Simulation summary

disodium hexachloropalladate (Na2PdCl6) in R-3 by HSE06+D3(BJ) -> mean atomic volume 22.3 A^3/atom
In2Ga3P5 in Imm2, -1.6% biaxial strain in the (100) plane by hybrid DFT (HSE06) -> calculated min. direct gap 2.025 eV, directionally averaged hole effective mass (harmonic mean) 0.225 m0, energy relative to the unstrained structure 6.220 meV per atom, mean biaxial stress (tension positive) -2.818 GPa; vs expt.: Ga0.6In0.4P (alloy, F-43m): band gap 1.85 eV (approximate; 30-35 nm film made by In ion implantation of GaP(111) and annealing)
β-uranium disilicide in P6/mmm, (10-10) biaxial strain, ε = +2% by hybrid DFT (HSE06) -> near-Fermi-level density of states (DOS, window half-width ≈ 0.2 eV) 0.481 states/eV per atom, spin polarization near E_F 20.29 %, largest atomic spin magnetic moment 1.927 μB, energy relative to the unstrained structure -59.19 meV per atom, mean biaxial stress (tension positive) 2.765 GPa
Pt2NiAgCo8 in P2/m by BEEF-vdW -> near-Fermi-level density of states (DOS, window half-width ≈ 0.4 eV) 1.061 states/eV per atom, spin polarization near E_F -69.60 %, largest atomic spin magnetic moment 1.743 μB
Zn4TaNbO9 in P3c1 by DD-r2SCANH -> calculated electronic band gap 5.07 eV
Hf2VS2Se4 in P-3m1 by DFT (PBEsol) -> near-Fermi-level density of states (DOS, window half-width ≈ 0.2 eV) 0.235 states/eV per atom, spin polarization near E_F 76.11 %, largest atomic spin magnetic moment 1.503 μB
Mg3TaSe4 in Cmmm by DFT (PBEsol) -> mean atomic volume 19.5 A^3/atom
Co2CuAl4 in R-3m by DFT (PBEsol) -> near-Fermi-level density of states (DOS, window half-width ≈ 0.2 eV) 0.350 states/eV per atom
PbZn3Se3Te in Imm2 by PET-OMAD-S (machine-learned potential) -> heat of formation -0.44 eV per atom
Zr2TaS6 in C2/m by DFT (r2SCAN) -> near-Fermi-level density of states (DOS, window half-width ≈ 0.2 eV) 0.323 states/eV per atom
La2Cu2O5 in Pbam, (001) biaxial strain, ε = -2.4% by hybrid DFT (HSE06) -> near-Fermi-level density of states (DOS, window half-width ≈ 0.4 eV) 0.173 states/eV per atom, mean biaxial stress (tension positive) -6.682 GPa
iron monoboride (FeB) in Cmcm, +1.5% axial strain along [010] at fixed cross-section by r2SCAN-L -> calculated electronic band gap 0.00 eV; vs expt.: unstrained FeB (Pnma): band gap 0 eV (a metal, no gap)
In4SnSe8 in R3m, -1.5% uniaxial deformation along [1-100] by DFT (PBEsol) -> calculated electronic band gap 0.00 eV
YVNO in P4/mmm by DFT (PBEsol) -> heat of formation -1.79 eV per atom
Ba3SnTe4 in Pmm2 by GLLB-SC -> directionally averaged hole effective mass (harmonic mean) 0.592 m0
SbGaBr6 in R-3 by DFT (PBEsol) -> average electron effective mass 1.20 m0
ScMn2Zn4 in I4/mmm by r2SCAN+rVV10 (remark: not the ground state) -> calculated electronic band gap 0.00 eV
ordered Hf0.5Ti0.5Br3 in P-31m, (11-20) biaxial strain, ε = +4.5% by r2SCAN+D3(BJ) (remark: doubtful: the cells may be in different spin or electronic states, so their differences needn't come from the stated change) -> calculated electronic band gap 0.15 eV
CdZn4O5 in Immm, +3% uniaxial strain along [010] by DFT (r2SCAN) -> energy relative to the unstrained structure 3.649 meV per atom, σ_uniaxial (tensile > 0) 3.560 GPa
CaAu2GeS2Se2 in C2, -2.4% biaxial strain in the (100) plane by r2SCAN+D3(BJ) -> average electron effective mass 0.29 m0
ZrCrW in P-4m2 by PET-OMat-S (machine-learned potential) -> compression modulus 180 GPa
NiSi2P3 in Cc by MACE-MPA-0 (machine-learned potential) -> compression modulus 98 GPa
Ta4Nb3 in P6/mmm by vdW-DF-cx (remark: doubtful: it includes the strain energy of another functional's geometry) -> heat of formation 0.16 eV per atom
MgHgZn2TeSe3 in Cm by DFT (PBEsol) -> directionally averaged hole effective mass (harmonic mean) 0.202 m0